Q: What does MACE-MPA-0 (machine-learned potential) give for tetragonal InSbSe2 in P4/mmm, No. 123 (remark: doubtful: the cell is unstable against strain in DFT)?
A: The elastic stiffness c44 is 5.60 GPa, the Poisson's ratio νH in the Hill approximation is 0.353, the speed of sound (longitudinal, polycrystalline) is 3.080 km s⁻¹, the polycrystalline shear wave velocity is 1.467 km s⁻¹ and the Debye temperature from elastic constants is 165.1 K.

Q: What does PET-OMat-S+D3(BJ) (machine-learned potential) give for tetragonal Be4ZnS5 in I-4m2, No. 119?
A: The elastic stiffness c44 is 71.91 GPa, the Poisson's ratio νH in the Hill approximation is 0.245, the speed of sound (longitudinal, polycrystalline) is 7.693 km s⁻¹, the polycrystalline shear wave velocity is 4.468 km s⁻¹ and the Debye temperature from elastic constants is 598.9 K.

Task: estimate the DFT (LDA) result for tetragonal TaOF2 in P4/mmm, No. 123.
Answer: elastic stiffness c44 24.01 GPa

Task: estimate the MACE-MPA-0 (machine-learned potential) result for In4AlN4As in I-4m2.
Answer: elastic stiffness c44 3.65 GPa, Poisson's ratio νH in the Hill approximation 0.436 and Vickers hardness HV from an empirical formula 2.047 GPa